Simulation summary

rock salt GaN with Li on 8.33% of the cation sites and Nb on 8.33% of the cation sites, stress-free, one quasi-random Ga40Li4Nb4N48 cell by HSE06 on r2SCAN+rVV10 geometries (remark: the same calculation in r2SCAN+rVV10 missed its lab check) → energy relative to the wurtzite phase 601.4 meV per formula unit
wurtzite AlN co-doped with Ca (8.33% of cation sites) and Ta (4.17% of cation sites), 0 GPa, one Al42Ca4Ta2N48 quasirandom supercell, spatially uniform +P to −P switching through P6_3/mmc by r2SCAN+rVV10 (remark: not checked against measurements) → switching barrier 188.1 meV per formula unit, energy of the reversed state relative to the start, with the dopants left in place 3.6 meV per formula unit, spontaneous polarization (half the charge switched along c) 125.7 μC/cm²
bare Ru(0001), reaction Hf(OtBu)4 → Hf(OtBu)3* + OtBu* (Hf(OtBu)4 = tetrakis(tert-butoxo)hafnium) at a full inhibitor layer of bis(dimethylamino)dimethylsilane (bound by SiMe2(NMe2)2 → SiC6H17N2* + ½ H2; 1.9 per nm²), less one molecule per cell,, 1.57 nm² cell, gas at 10 Pa by transition-state theory on optB88-vdW//r2SCAN+rVV10 (remark: not checked against measurements; a product has no bond to the surface, and might desorb; the product can fall back, so it assumes a further step that takes 1 s; with estimated vibrations) → log10 of the net rate per site in s⁻¹, ignoring competing reactions (150 °C) -24.1, log10 of the net rate per site in s⁻¹, ignoring competing reactions (250 °C) -21.0, log10 of the net rate per site in s⁻¹, ignoring competing reactions (350 °C) -20.5
BN (F-43m), Cl on N's site, charge +2 by r2SCAN + T-matrix (remark: not checked against measurements; the defect's scattering is probably a little low; a weak resonance can come from the cell's size) → resonant phonon-scattering frequency 11 THz
an isolated pair of neutral Ge and Pt atoms, lowest electronic state found, head-on collision, by centre-of-mass energy by scalar-relativistic ωB97M-V (remark: not checked against measurements) → distance of closest approach (at 1000 eV) 0.674 Å, distance of closest approach (at 3000 eV) 0.4988 Å
coherent epitaxial Au film on Ir(100) by r2SCAN+rVV10 → biaxial misfit strain (positive if stretched) (against its own fcc (100)) -6.5 %
single Li atom on unsupported graphene with one V_C point defect by RPBE on r2SCAN+rVV10 geometries (remark: the same calculation in r2SCAN+rVV10 missed its lab check) → binding energy (at its deepest site, against the free atom, positive if bound) 2.59 eV, energy relative to the free atom (at the transition state for passing through) 0.16 eV, energy relative to an adatom on the pristine sheet (at its deepest site) -1.56 eV, energy relative to an adatom on the pristine sheet (at the transition state for passing through) 1.19 eV
otherwise clean mixed-dimer InP(001)-(2×4) surface, reaction H2(g) + CH3* → H* + CH4(g) (exchange with a surface group; the molecule's H atom bonds to the surface group's C atom, and the rest of the molecule stays on the surface) at a surface In atom, co-adsorbed H on an adjacent P, slab supercell with 2.77 nm² surface area per side by HSE06-D3(BJ)//r2SCAN+rVV10 (remark: not checked against measurements) → adsorption energy before reaction (negative if bound) -0.08 eV, reaction energy (from the separated reactants to the separated products) -0.49 eV, reaction energy (from the separated reactants to the adsorbed products, before desorption) -0.65 eV, desorption energy of the gaseous product 0.16 eV
reaction of GeF3-H with F⁻ in water that breaks the Ge–H bond, 3 additional explicit H₂O, etchant at 1 mol L⁻¹, alternative pathway (associative) rather than the lowest found by PBE0-D3(BJ)/SMD//B3LYP-D4 (remark: this method missed its lab check; rough, as a constrained structure stands in for a saddle; ωB97M-V's barriers for Ge and SiGe are far above those from measured etch rates) → Gibbs energy barrier at 25 °C (largest rise from the reactants or any minimum reached first) 87.2 kJ/mol
amorphous multicomponent oxide with In, Ga and Zn cations in a mole ratio of 3:1:1, O atom (of a hydroxyl; neighbours In at 2.23 Å (which has 6 O), In at 2.31 Å (6 O), In at 2.32 Å (7 O); H at 0.981 Å; 0.98 Å from the defect) at interstitial H (charge -1; as a hydroxyl; nearest metals In at 2.5 Å, In at 2.6 Å, In at 2.7 Å, Zn at 2.8 Å and In at 2.8 Å) by LAK on r2SCAN geometries (remark: such values missed their lab check; a learned potential made the glass; metals trap two of the electrons, and in HSE06 such forms are almost never as stable as charge +1; includes a lasting rearrangement of the glass) → quadrupole coupling C_Q of ¹⁷O -5.09 MHz, field-gradient asymmetry η 0.41
chlorinated m-HfO2(-111), Cl areal density 9.2 × 10¹⁴ cm⁻², reaction Hf(N2H4)* + N2H4(g) → Hf(N2H4)2* at a top Hf atom (originally bonded to 4 O and 3 Cl), 1.31 nm² surface cell by r2SCAN+rVV10 (remark: not checked against measurements; includes the strain of a crowded layer; may include a rearrangement of the surface) → reaction energy of the ligand's uptake -1.17 eV
hexagonal HfCuGa (P6_3/mmc), r2SCAN lattice parameters and atomic positions by LAK (remark: the lattice has imaginary phonons at 295 K in one or more functionals) → product ρλ of resistivity and mean free path (constant mean free path, along a) 11.3 ×10⁻¹⁶ Ω m², product ρλ of resistivity and mean free path (constant mean free path, along c) 9.07 ×10⁻¹⁶ Ω m², product ρλ of resistivity and mean free path (constant mean free path, from the conductivity's mean over directions) 10.5 ×10⁻¹⁶ Ω m²
an isolated pair of neutral He and Ag atoms, lowest electronic state found, relative to the separate atoms by scalar-relativistic PBE0 (remark: not checked against measurements) → interaction energy (0.3 Å apart) 829.1 eV, interaction energy (0.35 Å apart) 572.9 eV, interaction energy (0.4 Å apart) 402.5 eV, interaction energy (0.45 Å apart) 288.1 eV, interaction energy (0.5 Å apart) 210.3 eV, interaction energy (0.6 Å apart) 118.4 eV
diamond cubic Si, interstitial N atom next to an interstitial C atom (N_i–C_i), charge 0, spin 1/2, about Cs symmetry, nucleus: Si with 4 Si at 2.33 to 2.36 Å, 5.14 Å from the atom with the most spin, mean of 2 alike by r2SCAN on HSE06 geometries (remark: the isotropic part lacks core polarization) → isotropic ²⁹Si hyperfine coupling a -16.1 MHz, axial ²⁹Si hyperfine coupling b (A∥ = a + 2b) -1.89 MHz
gas-phase reaction P(OMe)3 → PH(OMe)2 + HCHO by transition-state theory on PBE0-D3(BJ) (remark: not checked against measurements) → log10 of the high-pressure rate constant in s⁻¹ (200 °C) -16.0, log10 of the high-pressure rate constant in s⁻¹ (300 °C) -11.0, log10 of the high-pressure rate constant in s⁻¹ (400 °C) -7.4
amorphous ZrO2, one H2O molecule, at one cell's lowest site, centred 1.54 Å from the nearest atom of the undisturbed glass, closest contact H to O 1.49 Å, at rest by r2SCAN+rVV10 (remark: a learned potential made the glass; bonds of the glass change; for the intact gas, which may also react with the glass) → harmonic wavenumber of the guest with the glass held still (highest mode) 3230 cm-1, harmonic wavenumber of the guest with the glass held still (2nd highest mode) 2530 cm-1, harmonic wavenumber of the guest with the glass held still (3rd highest mode) 1630 cm-1, harmonic wavenumber of the guest with the glass held still (4th highest mode) 1120 cm-1, harmonic wavenumber of the guest with the glass held still (5th highest mode) 870 cm-1, harmonic wavenumber of the guest with the glass held still (6th highest mode) 740 cm-1